{"compound": "Rb2FeO3", "space_group": "C2/m", "method": "r²SCAN+U", "volume [A^3/atom]": 20.5}
{"compound": "Ba2RuO3(BO3)", "space_group": "R3m, #160", "method": "r2SCAN meta-GGA", "E_f [eV/atom]": -2.35}